rhombohedral Mn7Zr6 (space group R-3m) by r²SCAN -> elastic stiffness c33 248.6 GPa, elastic stiffness c44 17.19 GPa, ν_H 0.446, polycrystalline longitudinal elastic wave velocity v_l 5.028 km/s, v_t (polycrystal) 1.572 km/s, θ_D from the mean sound velocity 213.4 K